Within MACE-MPA-0 (machine-learned potential), trigonal Mg₂YLu₂In in P3m1, no. 156 is found to have a volume of 26.0 Å³ per atom.